Computed values

In the lab, GaSb0.5As0.5 (alloy, F-43m) shows a band gap of 0.81 eV.
Q: What does hybrid DFT (HSE06) give for CuPt-type GaSb0.5As0.5?
A: The calculated bandgap is 0.10 eV.

Task: estimate the r2SCAN+rVV10 result for Na2Ti2TeO8 (C2/m).
Answer: calculated bandgap 3.32 eV

Q: What does r2SCAN+rVV10 give for SnBa2Te3 (Pmn21)?
A: The calculated bandgap is 1.15 eV.

Task: estimate the hybrid DFT (HSE06) result for CaLiH3 (Pm-3m).
Answer: calculated bandgap 2.19 eV

Q: What does DFT (r2SCAN) give for SnNi2Li (F-43m)?
A: The calculated bandgap is 0.00 eV.

Task: estimate the hybrid DFT (HSE06) result for CsKSnI6 (I-4).
Answer: calculated bandgap 1.32 eV

Task: estimate the r2SCAN+rVV10 result for ZrPCl (Pmmn).
Answer: calculated bandgap 0.45 eV

Task: estimate the hybrid DFT (HSE06) result for HfLaSbO6 (P312).
Answer: calculated bandgap 5.26 eV

Q: What does hybrid DFT (HSE06) give for La2GeI2 (R-3m)?
A: The calculated bandgap is 0.67 eV.

Measurements on AlF3 (R-3c) find a band gap of 11.0 eV (approximate value).
Q: What does DFT (r2SCAN) give for AlF3 (Fd-3m)?
A: The calculated bandgap is 9.11 eV.

Q: What does DFT (r2SCAN) give for BeU (Cmcm)?
A: The calculated bandgap is 0.00 eV.

Q: What does r2SCAN+rVV10 give for SrLi4P2 (R-3m)?
A: The calculated bandgap is 1.34 eV.

Task: estimate the hybrid DFT (HSE06) result for K2LiNbO4 (I-4).
Answer: calculated bandgap 6.07 eV

Task: estimate the HSEsol result for ordered Hg0.2Zn0.8Te (I-4).
Answer: calculated bandgap 1.72 eV

Task: estimate the hybrid DFT (HSE06) result for PdBa2O2F2 (I4/mmm).
Answer: calculated bandgap 0.38 eV

Task: estimate the hybrid DFT (HSE06) result for HfCs2F6 (P63mc).
Answer: calculated bandgap 9.52 eV

Q: What does DFT (PBE) give for ordered SrZnSb1.5As0.5 (I4mm)?
A: The calculated bandgap is 0.00 eV.

Task: estimate the GW (G₀W₀@r2SCAN) result for MgS2O7 (P21).
Answer: calculated bandgap 10.10 eV

Q: What does DFT (r2SCAN) give for AgCr2K3As4 (C2/m)?
A: The calculated bandgap is 0.52 eV.

Q: What does r2SCAN+rVV10 give for In2Th3I14 (C2)?
A: The calculated bandgap is 2.39 eV.

Task: estimate the hybrid DFT (HSE06) result for BeLi2O2 (Iba2).
Answer: calculated bandgap 7.89 eV

In experiments on GaInO3 (β-Ga2O3 type, C2/m), the band gap is 3.3 eV (approximate).
Task: estimate the DFT (PBE) result for GaInO3 (Pnma) (treated as non-magnetic).
Answer: calculated bandgap 1.53 eV

Q: What does DFT (r2SCAN) give for InMg4Ca5 (P4/m)?
A: The calculated bandgap is 0.00 eV.

Q: What does DFT (PBE) give for Sc2YLaO6 (P21/m)?
A: The calculated bandgap is 4.06 eV.